Computed values

We ran HSE12 on a (100) slab of Hg3Zn2Te5 (Imm2) (8.9 Å film) and found that its conduction band minimum below the vacuum level is 3.72 eV.
We ran HSE on a two-dimensional crystal of HfSn2Se6 and found that its conduction band minimum below the vacuum level is 5.59 eV.